Within PBE, rhombohedral Sc2CaTiO6 (space group R3) is found to have a hole conductivity effective mass (directional harmonic mean) of 2.009 m0.

PbZrO3 (space group Pnma) (+2% uniaxial strain along [010]) was studied in PBE, where its electron effective mass equals 0.42 m0.

Within PBEsol, tetragonal Si2GeC (space group P-4m2) (-1.6% uniaxial strain along [110]) is found to have a density of states within about 0.2 eV of the Fermi energy of 0.228 states/eV per atom and an average Fermi velocity of 5.430 10⁵ m/s.

Within r2SCAN+rVV10, hexagonal LuPbAsI2 (space group P-6m2) is found to have a formation enthalpy of -0.68 eV per atom.

HfTiSbP (space group P63mc) was studied in WC, where its calculated electronic band gap equals 0.00 eV.

Within MACE-MPA-0 (machine-learned potential), Nb3Fe3Ga2C2 (space group P-4m2) is found to have a frequency of the lowest Γ-point optical mode (negative values denote imaginary frequencies) of 78.88 cm⁻¹.

Within PET-MAD-S 1.6 (machine-learned potential), rhombohedral Zr5SiN8 (space group R-3m) is found to have a formation enthalpy of -1.54 eV per atom.

Within PBEsol, NbMoPt6 (space group P-6m2) is found to have a formation enthalpy of -0.47 eV per atom.

Within PBE, cotunnite-type barium difluoride is found to have a hole conductivity effective mass (directional harmonic mean) of 2.272 m0.

orthorhombic TiNbO4 (space group Pca2_1) (-3.6% biaxial strain in the (100) plane, other dimensions held) was studied in PBE (remark: doubtful), where its density of states within about 0.4 eV of the Fermi energy equals 0.474 states/eV per atom and its spin polarization ratio near the Fermi energy equals 14.18 %.

Within HSE06, WMo2Si6 (space group C222) (-1.5% uniaxial strain along [010]) is found to have a calculated electronic band gap of 0.44 eV.

rhombohedral Sn2S3Te (space group R-3m) (-2% uniaxial strain along [11-20]) was studied in PBEsol, where its volume equals 25.3 Å^3/atom.